At the PBEsol on HSE06 geometries level, Mg on In's site next to N on O's site in bixbyite In2O3 in Ia-3 (charge +1, spin 1/2, on the In site with 6 O at a mean 2.19 Å, about C1 symmetry, nucleus: In with 5 O at 2.08 to 2.20 Å, 3.06 Å from the atom with the most spin) shows a quadrupolar coupling constant C_Q of ¹¹⁵In of -113 MHz and a site spin magnetisation (Voronoi-cell integration) of 0.004 electrons.